First-principles data

cubic GaSb(110) with a hexagonal AlB2(10-12) overlayer by r2SCAN+rVV10 (remark: this method failed a lab check: work of separation) => work of separation 1.07 J m-2
α-Li3N(10-10) with a hexagonal LaSeF(10-10) overlayer by r2SCAN+rVV10 => work of separation 1.31 J m-2, shortest distance across the interface 1.86 Å, interfacial dipole energy 1.37 eV